Computed values

r2SCAN run on WSiC2 in P3m1, no. 156, P_C (next to 4 Si), 1/16 substitution finished: substitution energy E_sub = 0.84 eV
SevenNet-l3i5+D3(BJ) (machine-learned potential) run on CrSiTe3 in R-3, no. 148, Ga_Si, 1/6 substitution finished: substitution energy E_sub = -0.17 eV